compound, space group, method, result, expt.
orthorhombic Lu7Cs3Se12, Pnnm, r2SCAN+rVV10, density 6.58 g/cm³; energy above competing phases 1 meV/atom; cohesive energy 5.09 eV/atom, -
Sr2FeRuO6, C2/m, PBE+U, density 5.73 g/cm³, -
tetragonal Ga2Te5, I4/m, r2SCAN+rVV10, density 5.86 g/cm³; cohesive energy 2.94 eV/atom, "density 5.85 g/cm³ (tetragonal, single crystal, directly measured density)"
monoclinic ordered Cs0.5Na0.5Si, C2/c, r2SCAN, density 2.61 g/cm³; energy above competing phases 7 meV/atom; cohesive energy 2.89 eV/atom, -
trigonal GaBi2Te3Cl3, P31m, r2SCAN+rVV10, density 5.77 g/cm³; energy above competing phases 64 meV/atom; cohesive energy 2.88 eV/atom, -
tetragonal Al2Mn8WV3Si2, P4/mmm, PBEsol, density 7.96 g/cm³; states at Fermi level 0.67 per eV per atom, -
monoclinic HfNa2Se3, C2/m, PBE, density 5.25 g/cm³; energy above competing phases -95 meV/atom; cohesive energy 4.04 eV/atom, -
Cs2Sn2Se2S3, P-43m, r2SCAN, density 3.27 g/cm³; energy above competing phases 24 meV/atom; cohesive energy 3.31 eV/atom, -
orthorhombic Ni2LaH7, Amm2, r2SCAN, density 5.63 g/cm³; energy above competing phases 81 meV/atom; states at Fermi level 0.11 per eV per atom, -
hexagonal Ga3NiY3Si2, P-62m, r2SCAN, density 5.83 g/cm³; energy above competing phases 103 meV/atom; cohesive energy 4.60 eV/atom; states at Fermi level 0.42 per eV per atom, -
hexagonal Sn6Mn6Y, P6/mmm, r2SCAN+rVV10, density 7.52 g/cm³; energy above competing phases -1 meV/atom; cohesive energy 3.76 eV/atom; states at Fermi level 0.69 per eV per atom, -
trigonal Cd2EuP2, P-3m1, r2SCAN, density 6.29 g/cm³; energy above competing phases -82 meV/atom; cohesive energy 2.98 eV/atom; states at Fermi level 0.02 per eV per atom, -
hexagonal Ta6Ba3Si4O26, P-62m, r2SCAN, density 6.15 g/cm³; energy above competing phases -29 meV/atom; cohesive energy 6.98 eV/atom, -
rhombohedral MnPbO3, R-3m, r2SCAN+U, density 7.68 g/cm³; energy above competing phases 51 meV/atom, -
tetragonal LiAlB4H16, P-4, r2SCAN+rVV10, density 0.90 g/cm³; energy above competing phases -5 meV/atom; cohesive energy 3.27 eV/atom, -
Cs2C7N10, P1, r2SCAN+rVV10, density 2.93 g/cm³; energy above competing phases 40 meV/atom; cohesive energy 5.59 eV/atom, -
NiRuSe4, P21/c, r2SCAN, density 7.12 g/cm³; energy above competing phases 11 meV/atom; cohesive energy 3.92 eV/atom, -
orthorhombic CaB2C4, Amm2, r2SCAN, density 2.30 g/cm³; energy above competing phases -13 meV/atom; cohesive energy 6.74 eV/atom, -
triclinic Li8Sb2O10, P-1, r2SCAN, density 4.05 g/cm³; energy above competing phases 46 meV/atom; cohesive energy 4.19 eV/atom, -
tetragonal GaLiH4, I4_1/a, r2SCAN, density 2.28 g/cm³; energy above competing phases 46 meV/atom; cohesive energy 2.41 eV/atom, -
rhombohedral V2CuNaO6, R-3, r2SCAN, density 4.48 g/cm³; energy above competing phases 27 meV/atom; cohesive energy 5.32 eV/atom, -
monoclinic Al4P3O15H3, C2/c, r2SCAN, density 3.09 g/cm³; energy above competing phases -2 meV/atom; cohesive energy 5.56 eV/atom, "density 3.1 g/cm³ (trolleite, measured specific gravity)"
triclinic MnCuOF2, P1, r2SCAN+rVV10, density 4.60 g/cm³; energy above competing phases 164 meV/atom; cohesive energy 4.34 eV/atom, -
cubic CaNa2C, Fm-3m, r2SCAN+rVV10, density 2.41 g/cm³; cohesive energy 2.06 eV/atom, -